Computed values

crystal	symmetry	case	method	remark	result
bare hexagonal La2O3(0001)	-	C atom (bonded to 3 H and Si; one of 3 alike) of intact adsorbed SiMe3Cl, coverage 0.83 per nm²	r2SCAN on r2SCAN+rVV10 geometries	at best metastable, as a reacted form is lower; a little less sure, as it converged slowly	atoms-in-molecules (AIM) charge on C with the core vacancy present and its charge counted -1.42 e; core-hole-induced increase in the adsorbate's Bader electron count (overestimates CT) 0.10
B diffusion along the Σ13 (31-40)[0001] symmetric tilt grain boundary in hcp Ru	-	-	RPBE	the same calculation in r2SCAN missed its lab check	segregation energy, E_seg, with respect to the most stable bulk site in Ru (negative for attraction) -1.64 eV
monoclinic HfO2	P2_1/c	substitutional Ca on the Hf site, charge -1, spin 1/2, about C1 symmetry, nucleus: Hf with 7 O at 2.04 to 2.20 Å, 2.09 Å from the atom with the most spin	r2SCAN on HSE06 geometries	this charge is never the stable one; the isotropic part lacks core polarization	¹⁷⁷Hf Fermi contact hyperfine interaction -21.0 MHz; axial part (A∥ − A_iso)/2 of the ¹⁷⁷Hf hyperfine tensor -0.70 MHz
loss of H⁺ and H2O from [Au(C3H3O4)(OH)(H2O)2]⁺ to give [Au(C3H2O4)(OH)(H2O)] in water	-	ligand, in any protonation state: malonate	ωB97M-V/SMD//B3LYP-D4 with no outer waters and a literature proton hydration energy	this method missed its lab check; the method's mean absolute error on like measurements is 4.1 log units	acidity constant pK_a at 25 °C -8.1; standard-state reaction Gibbs free energy (25 °C) -46.1 kJ/mol
wurtzite AlN	-	substitutional O on the N site adjacent to substitutional Ti on the Al site, charge +1, spin 1/2, about Cs symmetry, nucleus: O with 3 Al at 1.90 to 1.93 Å and 1 Ti at 2.10 Å, part of the defect, 2.1 Å from the atom with the most spin	r2SCAN on HSE06 geometries	-	CQ(¹⁷O) 1.25 MHz; spin-up minus spin-down electron count in the atom's Voronoi cell 0.036 electrons
alpha-quartz SiO2	P3221	Al on Si's site next to interstitial F, in its lowest form at each charge	r²SCAN	the supercell may bias an open shell's anisotropy; not checked against measurements	lowest eigenvalue of the elastic dipole tensor in charge state -1, with the Fermi level at the VBM (positive for lattice expansion) 4.4 eV; elastic dipole P_mid (intermediate eigenvalue, positive for outward expansion of the crystal), charge -1, EF = VBM 8.3 eV; largest principal elastic dipole component, q = -1, Fermi level referenced to and set at the VBM (positive sign for lattice dilation) 11.3 eV
Ge-substituted InAlP2 (P-4m2, 12.5% of the Al sublattice, dopant concentration 1.4×10²¹ cm⁻³)	-	long-range-ordered alloy, regularly spaced neutral dopants, constrained to the pristine r2SCAN cell, no SO coupling	HSE06 on r2SCAN geometries	not checked against measurements	M_tot per dopant 0.99 μB; local magnetic moment of Ge 0.17 μB; magnetic moment μNN on the neighbors of Ge 0.30 μB
addition reaction Ta((CH3)3CN)(N(CH3)2)3 + BCl3 → Ta(BCl2NC(CH3)3)(N(CH3)2)3Cl in the gas phase	-	-	ωB97M-V//ωB97X-D3(BJ)	not checked against measurements; a lower saddle may exist	singlet TS enthalpy at 298 K with respect to the isolated reactants (step 2 of 2) -120.4 kJ/mol